DFT results

| Formula | Symmetry | Functional | Remark | Volume [Å³/atom] |
|---|---|---|---|---|
| Ni6Pt4CoFe | Immm | EAM (force field) | - | 12 |
| HfNb2Si2 | P4/mbm | PET-OMat-S (machine-learned potential) | - | 17 |
| Ag2PtPdO4 | P2/m | DFT-LDA | - | 13 |
| CuLi4NCl2 | Immm | PET-MAD-S 1.6+D3(BJ) (machine-learned potential) | - | 15 |
| NaLi3H12Si8O24 | P1 | r2SCAN meta-GGA | - | 10 |
| In2GaAlP2As2 | C2 | DFT (PBEsol) | - | 24 |
| ZnHf3O | Cmcm | vdW-DF3-opt2 | - | 16 |
| ReNb3Se8 | Cm | rVV10 | - | 22 |
| Ni2Cu3In5 | Cm | DFT (PBEsol) | - | 16 |
| V2Nb | P6_3/mmc | r2SCAN meta-GGA | - | 15 |
| RhRuBaP2 | I-4m2 | r2SCAN meta-GGA | - | 20 |
| L21 AlRh2Mn | - | r2SCAN meta-GGA | - | 14 |
| ordered ZnSe0.5Te0.5 | Cm | HSE06 hybrid DFT | - | 26 |
| Re2SSeTe2 | P-1 | MACE-MPA-0+D3(BJ) (machine-learned potential) | - | 22 |
| AlAg2Au5 | Pbam | DFT (PBEsol) | - | 17 |
| Ga4InP4As | Cm | PET-MAD-S 1.6 (machine-learned potential) | - | 22 |
| Zr2Ti2N3 | C2/m | PET-OMAD-S (machine-learned potential) | - | 12 |
| Be3Li6Si2Ge | Imm2 | DFT (PBEsol) | - | 12 |
| Cu2AuI2Br2 | Cmm2 | PET-OMat-S (machine-learned potential) | - | 30 |
| Pb3Pd2NiLu3 | P-6 | HSE06 hybrid DFT | - | 21 |
| RbICl | P-1 | DFT (PBEsol) | - | 40 |
| VTaSi | P-62m | r2SCAN meta-GGA | - | 15 |
| Sb2AsTe2 | C2/m | rev-vdW-DF2 | - | 30 |
| TaTi5Fe2 | P-4m2 | EAM (force field) | - | 16 |
| Au4Ba2SiGeS4Se4 | P2 | r2SCAN meta-GGA | - | 27 |
| AlTlAgCuS4 | I-4 | DFT-LDA | - | 21 |
| AlNb2Ta | P4/mmm | DFT (PBEsol) | - | 17 |
| Ru3V | P6_3/mmc | PET-MAD-S 1.6 (machine-learned potential) | - | 13 |
| HfTe4 | P4/mcc | optB88-vdW | - | 33 |
| CoHfSi | P4/nmm | SevenNet-l3i5 (machine-learned potential) | - | 15 |
| Cd6Se4TeS | C222 | DFT (PBEsol) | doubtful: it relaxed to a cell whose proportions differ from the given one's by over 8% | 29 |
| Pt2CoFe | Cm | DFT (PBEsol) | - | 13 |